{"compound": "LaAsO4", "space_group": "I41/amd", "system": "-3% biaxial strain in the (001) plane", "method": "r2SCAN meta-GGA", "remark": "doubtful: two programs disagree under PBEsol", "energy relative to the unstrained cell [meV/atom]": 18.16}